Calculated properties

According to r2SCAN+rVV10, the CuSbTeSe (0 0 1) surface [Pnma] has a γ<sub>surf</sub> of 0.24 J/m^2. At the Boltzmann equation in r2SCAN level, Rb<sub>2</sub>K<sub>3</sub>TlCd<sub>2</sub>Ga<sub>2</sub>Se<sub>8</sub> [P2<sub>1</sub>] (temperature: 300) shows a directionally averaged lattice thermal conductivity κ<sub>L</sub> at 300 K from the r2SCAN phonon BTE of 0.27 W/m-K, a κ<sub>lat</sub> along the lowest-conductivity axis (T = 300 K, BTE, r²SCAN) of 0.22 W/m-K, a highest-to-lowest directional ratio of lattice thermal conductivity κ<sub>l</sub> at 300 K obtained by solving the BTE with r2SCAN force constants of 1.67, a mean fractional phonon linewidth at T = 300 K from r²SCAN Boltzmann transport calculations of 6.43 % and a ratio of coherence conductivity κ<sub>c</sub> to total lattice thermal conductivity κ<sub>L</sub> at 300 K (BTE with the r2SCAN functional) of 55.23 %. According to r²SCAN, the (001) surface of BaMgGe [P4/nmm] has a work function φ of 1.60 eV. At the r²SCAN level, Ir4ZnGa2Ge3 [P21212] shows a formation energy from the elements of -0.38 eV per atom. At the HSE level, AlGeO<sub>3</sub> [C2/m] shows a calculated E<sub>g</sub> (direct) of 6.22 eV, a calculated band gap including spin-orbit coupling of 5.92 eV, a density ρ of 4.64 g/cm3 and a formation energy with respect to competing phases of 15 meV atom⁻¹. At the a learned potential, at 300 K with vibrations, on a structure that the potential relaxed and DFT didn't level, NaBiNiO4 [Pmc21] shows a volume at 300 K from a machine-learned potential including vibrational effects of 11.78 Å³/atom. At the r²SCAN level, scheelite LiYF<sub>4</sub> shows a density ρ of 4.00 g/cm3, a formation energy with respect to competing phases of -10 meV atom⁻¹ and a cohesive energy of 5.59 eV per atom. In experiments on it, the density is 3.968 g/cm³. According to r²SCAN, ZnBiSb [P41212] has a cell volume per atom of 33.0 Å³/atom.